Calculated properties

Formula  Functional  Remark  Unrelaxed work of separation [J/m²]  Spacing [Å]  Work function of the contact [eV]  Change of vacuum level on adding the sheet [eV]
single-layer GaSe supported on Ni(111)  r²SCAN+rVV10  -  0.932  2.235  4.975  -0.751
single-layer SnS2 supported on W(100)  r²SCAN+rVV10  the sheet didn't stay whole  8.342  1.387  4.191  1.641
single-layer MoSSe (S side down) supported on Pt(111)  r²SCAN+rVV10  -  1.229  2.338  5.805  -1.411
single-layer WSSe (S side down) supported on Au(111)  r²SCAN+rVV10  -  0.609  2.848  5.247  -1.293
single-layer InSe supported on Sn(101)  r²SCAN+rVV10  -  0.329  2.981  4.335  0.133
single-layer α-In2Se3 (octahedral In down) supported on NiTe2  r²SCAN+rVV10  -  0.303  3.321  4.642  -0.771
single-layer MoS2 supported on In(001)  r²SCAN+rVV10  -  0.427  3.104  4.083  0.517
single-layer GaSe supported on ZrSiSe  r²SCAN+rVV10  -  0.244  3.459  4.961  -0.035
single-layer SnSe2 supported on Pd(100)  r²SCAN+rVV10  the sheet didn't stay whole  4.402  1.596  5.164  -0.016
single-layer Bi2Se3 supported on HfN(100)  r²SCAN+rVV10  the sheet didn't stay whole  2.394  2.719  2.272  2.319
single-layer SnS2 supported on Pd(110)  r²SCAN+rVV10  -  1.906  1.871  4.840  0.455
monolayer MoSe2 on Nb(110)  r²SCAN+rVV10  -  1.724  2.378  4.611  -0.114
single-layer WSSe (S side down) supported on Nb(110)  r²SCAN+rVV10  -  1.685  2.253  4.728  -0.830
single-layer MoSSe (S side down) supported on Hf(0001)  r²SCAN+rVV10  -  3.396  1.742  4.510  -0.188
single-layer antimonene supported on Pt(100)  r²SCAN+rVV10  -  2.361  2.19  5.813  -1.240
single-layer ZrSe3 supported on Cu(111)  r²SCAN+rVV10  the sheet didn't stay whole  1.493  2.326  4.960  -0.010